First-principles data

| compound | space group | system | functional | remark | highest-frequency Γ mode without LO–TO splitting [cm^-1] |
|---|---|---|---|---|---|
| NbIr3 | Pm-3m | +3% uniaxial strain along [110], other dimensions held | HSE06 hybrid DFT | without LO-TO splitting | 181 |
| Zn₃GaAlS₆ | R3m | - | PET-OMAD-S+D3(BJ) (machine-learned potential) | without LO-TO splitting | 443 |